DFT results

At the r2SCAN meta-GGA level, IrNiB (#216) shows a Ni 3d partial density of states at the Fermi level per eV per Ni atom of 0.52, an Ir 5d partial density of states at the Fermi level per eV per Ir atom of 0.80 and a B 2p partial density of states at the Fermi level per eV per B atom of 0.13.
According to r2SCAN+rVV10, Bi4PtPd (#123) has a magnitude of the Bi quadrupole coupling constant of 52.7 MHz and a highest pure quadrupole resonance frequency of bismuth of 8.24 MHz.
According to r2SCAN meta-GGA, Pt5AuSi (P4/mmm) has an interband ε_2 at 0.5 eV of 69, an interband ε_2 at 0.75 eV of 38, an interband ε_2 at 1 eV of 27, an interband ε_2 at 1.25 eV of 23, an interband ε_2 at 1.5 eV of 23 and an interband ε_2 at 2 eV of 19.
At the r2SCAN+U level, NpHgRb2Cl6 (#146) shows an average Bader volume per Rb atom of 29.5 Å³, an average Bader volume per Hg atom of 48.0 Å³, an average Bader volume per Np atom of 18.4 Å³ and an average Bader volume per Cl atom of 35.7 Å³.
According to r2SCAN meta-GGA, CuSc2Ge2 (#12) has an average QTAIM charge of Sc of 1.50 e, an average QTAIM charge of Cu of -0.47 e and an average QTAIM charge of Ge of -1.26 e.
At the HSE06 hybrid DFT level, VInPbCl6 (#149) shows a calculated min. direct gap of 1.84 eV and a calculated fundamental gap including spin–orbit effects of 1.82 eV.
According to r2SCAN meta-GGA, Nb2TaGe6 (#21) has an average volume per atom of 16 Å³/atom.
According to r2SCAN meta-GGA, SnAu6Ag (#187) has a DOS at the Fermi level of 0.26 per eV per atom.
According to r2SCAN+U+rVV10, C6H20CoN2O12 (#2) has a m(Co) of 2.62 μ_B.
At the r2SCAN+rVV10 level, C9H13N5S2 (P-1) shows an energy above hull (E_hull) of 137 meV per atom, a cohesive energy of the solid of 4.58 eV/atom and a crystallographic density D_x of 1.55 g/cc.
According to r2SCAN meta-GGA, Au2SbTe (#160) has a ħω_p of 6.16 eV, a Fermi velocity v_F (rms) of 9.53 ×10⁵ m/s, a ρ·λ of 13.2 ×10⁻¹⁶ Ω m², a smallest intraband plasma frequency of 5.79 eV, a largest principal value of ω_p of 6.34 eV and an electrical resistivity times electron mean free path (ρ·λ) for transport along the best axis of 12.7 ×10⁻¹⁶ Ω m².
At the r2SCAN+rVV10 level, C12H6F2N2O4Zn (#43) shows a nitrogen 2p occupation number per atom of 3.7, an occupied N 2p band center relative to the valence band maximum of -4.76 eV, a hydrogen 1s occupation number per atom of 0.7, an occupied H 1s band center relative to the valence band maximum of -6.12 eV, a fluorine 2p occupation number per atom of 5.3 and an occupied F 2p band center relative to the valence band maximum of -5.98 eV.
According to r2SCAN+rVV10, SrGdCuTeSe2 (Cmcm) has an average Bader volume per Sr atom of 20.0 Å³, an average Bader volume per Gd atom of 17.5 Å³, an average Bader volume per Cu atom of 15.1 Å³, an average Bader volume per Te atom of 39.0 Å³ and an average Bader volume per Se atom of 35.0 Å³.
According to r2SCAN meta-GGA, NiLaSi (#187) has an average Bader volume per La atom of 22.2 Å³, an average Bader volume per Ni atom of 18.2 Å³ and an average Bader volume per Si atom of 21.3 Å³.
At the r2SCAN meta-GGA level, the 119Sn Mössbauer parameters of Sn2Ti2Sc2O (#139) shows a chemical isomer shift of tin relative to SnO2 or CaSnO3 of 1.76 mm/s, a Sn quadrupole splitting of 0.22 mm/s and a main component V_zz of the EFG tensor at Sn of -2.50 ×10²¹ V/m².
According to r2SCAN meta-GGA, Cu5PdBaP2 (#123) has an abs. cross section per particle volume (small sphere in water, 400–700 nm) of 20 μm²/μm³ and an abs. cross section per particle volume (small sphere in water, 700–1350 nm) of 7.5 μm²/μm³.